When Ba4Ag4ZnCoO4Se4 in Cmmm is calculated with GGA-PBEsol, the volume is 19 Å³/atom.
We ran MACE-MPA-0 (machine-learned potential) on MnCo6P4 in P-6m2 and found that its formation energy is -0.6 eV/atom.
We ran PET-OMat-S (machine-learned potential) on the (010) surface of MoSi3C4 in Cm (4.6 Å film) and found that its surface energy is 2.0 J/m2.
When the neutral H interstitial (H(i)) in Y2Pt4Ge3Si in P-4m2 (30-atom cell) is calculated with GGA-PBEsol, the density of states within about 0.4 eV of the Fermi level is 0.392 states/eV per atom.
We ran r²SCAN on a substitutional Co impurity at the Ni site (Co(Ni)) in Zr4FeNi in I422 (1 in 4) and found that its substitution energy is 0.3 eV.
When a substitutional Mo impurity at the Ti site (Mo(Ti)) (site 3 of 3) in Ti5Ir3 in P4/mmm (1 in 20) is calculated with HSE, the density of states within about 0.4 eV of the Fermi level is 0.418 states/eV per atom.
When a (010) film of MgSiPAs (about 8 Å thick ({110} on the underlying tetragonal axes)) is calculated with DFT-LDA, the electron affinity is 4.5 eV.
We ran GGA-PBEsol on a neutral Zr vacancy defect (Vac(Zr)) in Zr2Pd9Cu in P4/mmm (24-atom cell) and found that its density of states within about 0.4 eV of the Fermi level is 0.893 states/eV per atom.
We ran r²SCAN on a neutral Pt vacancy defect (Vac(Pt)) (site 1 of 2) in MoPt3 in I4/mmm (36-atom cell, Pt-rich) and found that its formation energy is 1.4 eV.
We ran r²SCAN on a substitutional C impurity at the N site (C(N)) (next to 4 Ti and 2 W) in Ti2W2N3 in I4/mmm (1 in 15) and found that its lattice constant a is 4.244 Å, its lattice constant c is 8.320 Å, its mean distance from the doped site to its 6 nearest neighbours is 2.095 Å and its change in volume per atom is 0.359 %.
We ran r²SCAN on neutral antisite Sn on the Ge sublattice (Sn(Ge)) (site 3 of 12) in SnGe12Si3 in P3m1 (64-atom cell, from the pure elements) and found that its formation energy is 0.3 eV.
When neutral antisite Sb on the As sublattice (Sb(As)) (site 3 of 3) in Ga3As2Sb in P-4m2 (24-atom cell, from the pure elements) is calculated with GGA-PBEsol, the formation energy is 0.5 eV.